Simulation summary

1. MoSCl<sub>3</sub> (space group P-1), As<sub>S</sub>, on 1 of 8 sublattice sites: DD-r²SCANH (remark: doubtful) calculated widest gap near the Fermi level 2.035 eV
2. W<sub>4</sub>Te<sub>5</sub>S<sub>3</sub> (space group Cm): rVV10 calculated band gap 0.68 eV
3. MoZrN<sub>2</sub>(010) slab (space group Pnma), d<sub>slab</sub> = 6.1 Å: LDA density of states within about 0.2 eV of the Fermi level 0.496 states/eV per atom
4. Cs<sub>2</sub>TeO<sub>2</sub>F<sub>4</sub>(010) slab (space group C2/m), d<sub>slab</sub> = 9.4 Å: HSE12s electron affinity 2.21 eV
5. Zn<sub>2</sub>Cd<sub>5</sub>S<sub>4</sub>Se<sub>3</sub> (space group R3m), neutral Va<sub>Se</sub> (site 2 of 3), supercell size: 42 atoms: optPBE-vdW calculated widest gap near the Fermi level 0.562 eV, calculated gap between filled and empty levels 0.562 eV
6. PtSn<sub>3</sub>S<sub>4</sub>Se<sub>4</sub> (space group P3m1), neutral Sn<sub>Se</sub> (site 4 of 4), 48-atom supercell, referenced to the pure elements: r²SCAN+rVV10 (remark: doubtful: it includes the strain energy of another functional's geometry) defect formation energy 1.50 eV
7. PtMo<sub>2</sub>Ti<sub>3</sub>(110) slab (space group P4/mmm), d<sub>slab</sub> = 4.4 Å: HSE06 work function 4.38 eV
8. HfS<sub>3</sub> (space group P2<sub>1</sub>/m), In<sub>S</sub> (site 1 of 3), In doping level: 16.7%: r²SCAN calculated gap between filled and empty levels 0.000 eV
9. ScBaSi(100) slab (space group P4/nmm), d<sub>slab</sub> = 7.2 Å: HSEsol calculated band gap 0.00 eV
10. Ga<sub>2</sub>NP (space group Cm), neutral P<sub>Ga</sub> (site 3 of 4), supercell size: 32 atoms: r²SCAN mean outward shift of the defect site's first shell of neighbours -0.224 Å, largest shift of a host atom 0.345 Å
11. AgPtY<sub>2</sub>(110) slab (space group P4/mmm), d<sub>slab</sub> = 5.0 Å: r²SCAN+SOC work function 3.09 eV
12. Ag<sub>2</sub>S<sub>2</sub>O<sub>7</sub> (space group P-1): HSE06 calculated widest gap near the Fermi level 4.146 eV, calculated gap between filled and empty levels 4.146 eV
13. Pd<sub>6</sub>Y<sub>2</sub>P<sub>3</sub> (space group P31m), Ta<sub>Y</sub>, on 1 of 6 sublattice sites: TM density of states within about 0.4 eV of the Fermi level 0.472 states/eV per atom
14. TlNdS<sub>2</sub> (space group R-3m), Bi<sub>Nd</sub>, on 1 of 7 sublattice sites: PBEsol (remark: doubtful: the cells may be in different spin or electronic states, so their differences needn't come from the stated change) lattice constant a 4.104 Å, lattice constant c 21.78 Å, mean distance from the doped site to its 6 nearest neighbours 2.823 Å, change in volume per atom 0.512 %
15. Zn<sub>3</sub>LaSi (space group I4mm): PBEsol bulk modulus 89 GPa
16. IrFe<sub>3</sub>Si<sub>4</sub> (space group R3), Ge<sub>Si</sub> (next to 6 Fe, 1 Ir and 6 Si), on 1 of 16 sublattice sites: HSE06 density of states within about 0.4 eV of the Fermi level 0.205 states/eV per atom, spin polarisation near the Fermi level 5.82 %, net spin moment of the cell 19.75 μB, largest spin moment on one atom 2.102 μB
17. IrY<sub>6</sub>O<sub>12</sub> (space group R-3), neutral O<sub>i</sub>, 38-atom supercell, referenced to the pure elements: HSE06 defect formation energy 1.44 eV
18. Y2VO5 (space group C2/c), Fe substituting for V, 1 in 4: r²SCAN (remark: doubtful: the cell isn't fully relaxed) substitution energy 2.54 eV
19. Ba2GeNAs (space group P21/m), (010) surface, 6.3 Å film: r²SCAN ionization potential 2.74 eV
20. VS2N3Br2 (space group P-1), neutral S vacancy (site 1 of 2), 32-atom cell: HSE06+D3(BJ) (remark: doubtful: the cells may be in different spin or electronic states, so their differences needn't come from the stated change) calculated widest gap near the Fermi level 1.155 eV, calculated gap between filled and empty levels 1.155 eV
21. ThLi<sub>2</sub>Cs<sub>2</sub>Se<sub>4</sub> (space group C2/m), neutral Va<sub>Li</sub>, supercell size: 27 atoms: r²SCAN net spin moment of the cell 0.998 μB, largest spin moment on one atom 0.163 μB
22. Zn<sub>4</sub>CdS<sub>4</sub>Se(100) slab (space group I-4m2), d<sub>slab</sub> = 5.8 Å: r²SCAN electron affinity 3.61 eV
23. Ga<sub>2</sub>ZnCuRh<sub>4</sub> (space group P4/mmm), In<sub>Ga</sub> (site 2 of 2), on 1 of 8 sublattice sites: r²SCAN density of states within about 0.4 eV of the Fermi level 0.591 states/eV per atom
24. AlGa<sub>2</sub>Rh<sub>4</sub>Y (space group R-3m), neutral Va<sub>Rh</sub> (14-fold site), supercell size: 32 atoms: SOGGA density of states within about 0.4 eV of the Fermi level 0.355 states/eV per atom